First-principles data

SbNSe in P2₁/c, no. 14 by optB88-vdW -> hole mass (harmonic mean over directions) 0.282 m_e
C₇H₅N in Pc, no. 7 by r²SCAN+D3(BJ) (remark: doubtful) -> hole mass (harmonic mean over directions) 5.827 m_e
La₂AgAuO₄ in P1̄, no. 2, uniaxially strained by +2% along [010] by r²SCAN-L (remark: doubtful) -> hole mass (harmonic mean over directions) 0.908 m_e
ilmenite-type NiTiO₃ by r2SCAN (remark: doubtful) -> hole mass (harmonic mean over directions) 3.567 m_e
AgScSe₂ in P3m1, no. 156, in the unit cell of AgAlSe₂ by PBEsol -> hole mass (harmonic mean over directions) 0.268 m_e
Ag₄AlGaB₂S₈ in C2, no. 5 by r2SCAN -> hole mass (harmonic mean over directions) 0.904 m_e
Se₃Te₂ in Cc, no. 9 by rev-vdW-DF2 -> hole mass (harmonic mean over directions) 0.830 m_e
wurtzite CdSe in P6₃mc, no. 186, uniaxially strained by +2.4% along [11̄00] by optB88-vdW -> hole mass (harmonic mean over directions) 0.136 m_e, energy relative to the unstrained cell 1.915 meV/atom, uniaxial stress, positive in tension 0.893 GPa [experimental value: unstrained CdSe (P63mc): hole mass 0.6 m_e (density-of-states)]
NaMg₂AlSe₄ in I4̄2m, no. 121 by PBEsol (remark: doubtful) -> hole mass (harmonic mean over directions) 0.529 m_e
PdS₆Br₂ in P1̄, no. 2 by rev-vdW-DF2 -> hole mass (harmonic mean over directions) 1.232 m_e
Pb₆STe₅ in C2/m, no. 12, (010) plane strained biaxially by +2% by r2SCAN -> hole mass (harmonic mean over directions) 0.161 m_e, energy relative to the unstrained cell 6.610 meV/atom, mean in-plane stress, positive in tension 1.550 GPa
Li₂Ba₂AsBi in Ama2, no. 40 by r2SCAN (remark: doubtful: the cell isn't fully relaxed) -> hole mass (harmonic mean over directions) 0.265 m_e, energy relative to the P-6m2 order -2.035 meV/atom